First-principles data

Formula, System, Theory, Remark, Electronic reaction energy ΔE_r [eV], "Δ_rG at 200 °C, p_i = 1 bar for every gas [eV]", "Δ_rG at 300 °C, p_i = 1 bar for every gas [eV]", "Δ_rG at 400 °C, p_i = 1 bar for every gas [eV]"
reaction Ir(CH2CHCH2)(CO)3(g) + 7 H2O2(g) → Ir(s) + 3 CO2(g) + 3 CO(g) + 3/2 H2(g) + 8 H2O(g), -, RPBE//rev-vdW-DF2, "this method missed its lab check, putting depositions too far uphill", -20.15, -25.38, -26.36, -27.32
reaction 22 TiSi(s) + Ti(CH3)2Cp2(g) → 11 TiSi2(s) + 12 TiC(s) + 8 H2(g), -, rev-vdW-DF2, "this method missed its lab check, putting depositions too far uphill", -6.25, -11.98, -12.78, -13.58
reaction Zr(CH3O)(MeCp)2(CH3)(g) + 3 Al(CH3)3(g) → ZrAl3(s) + 7/3 cyclo[C(CH2)CHCHCHCH](g) + CO(g) + 1/2 H2(g) + 8 CH4(g), -, optB88-vdW//rev-vdW-DF2, "this method missed its lab check, putting depositions too far uphill", 2.39, -1.92, -2.75, -3.55
reaction 2 WOCl4(g) → W(s) + WO2Cl2(g) + 3 Cl2(g), -, rev-vdW-DF2, "this method missed its lab check, putting depositions too far uphill", 7.04, 5.66, 5.40, 5.14
reaction 2 Ni(PF3)4(g) + 3/2 [AlCl3]2(g) + 9/2 H2(g) → Ni2Al3(s) + 8 PF3(g) + 9 HCl(g), -, optB88-vdW//rev-vdW-DF2, "this method missed its lab check, putting depositions too far uphill", 12.35, 5.10, 3.71, 2.34
the reaction 2 Cu(s) + N2O(g) → Cu2O(s) + N2(g), -, rev-vdW-DF2, not checked against measurements, -1.69, -1.74, -1.75, -1.75
"5 MoOCl4 + 3 SiCl4 + 21 H2 → Mo5Si3 + 32 HCl + 5 H2O (Mo5Si3 solid, all other species gaseous)", -, rev-vdW-DF2, "this method missed its lab check, putting depositions too far uphill", 9.80, 4.21, 2.85, 1.53
reaction Rh(CH2CHCHCH2)Cp(g) + 9 HCOOH(g) → Rh(s) + 18 CO(g) + 29/2 H2(g), -, rev-vdW-DF2, "this method missed its lab check, putting depositions too far uphill", 20.92, 2.30, -0.80, -3.92
reaction Cu(hfac)2(g) + 2 [Al(CH3)2Cl]2(g) + 21/2 H2(g) → CuAl(s) + Al(hfac)(CH3)2(g) + 2 Al(CH3)Cl2(g) + CH3CCH(g) + C2H4(g) + 4 CH4(g) + 2 H2O(g) + 6 HF(g), hfac: hexafluoroacetylacetonate, rev-vdW-DF2, "this method missed its lab check, putting depositions too far uphill", -5.72, -7.90, -8.62, -9.30
the reaction 3 Zr(CH3)2Cp2(g) + 2 SiCl4(g) → ZrSi2(s) + 2 ZrCl4(g) + 6 C2H4(g) + 12 C2H2(g), -, rev-vdW-DF2, "this method missed its lab check, putting depositions too far uphill", 28.37, 15.22, 12.73, 10.25
reaction Pt(acac)2(g) + Si2H6(g) → Pt(s) + 2 SiH3OC(CH3)(CHC(CH3)(O))(g), acac: acetylacetonate, RPBE//rev-vdW-DF2, "this method missed its lab check, putting depositions too far uphill", -1.47, -1.53, -1.55, -1.57
reaction Ti(N(CH3)2)3Cp(g) + 2 SiH3N(CH3)2(g) → TiSi2(s) + CpH(g) + 3 HN(CH3)2(g) + 2 CH3NCH2(g) + 2 H2(g), -, rev-vdW-DF2, "this method missed its lab check, putting depositions too far uphill", 3.20, -0.26, -0.95, -1.63